{"formula": "infinite-layer SrCuO2", "sg": "P4/mmm", "case": "N substituting for O, 1 in 16", "xc": "DFT (r2SCAN)", "electronic DOS in a window of about ±0.4 eV centered on the Fermi energy [states/eV per atom]": 0.302}